r²SCAN gives InGaZnO4 (R3m) with Sc on 25% of the In sites (3.1×10²¹ cm⁻³) (crystal with Ga and Zn in separate layers, periodic array of neutral dopants, at the undoped r2SCAN lattice, site symmetry 3m) (remark: not checked against measurements) a mean nearest-neighbor distance of Sc of 2.152 Å, a shortest nearest-neighbor distance of Sc of 2.147 Å, a longest nearest-neighbor distance of Sc of 2.158 Å, a displacement of Sc from the lattice site of 0.01 Å and a mean nearest-neighbor distance of the replaced atom in the undoped host of 2.188 Å.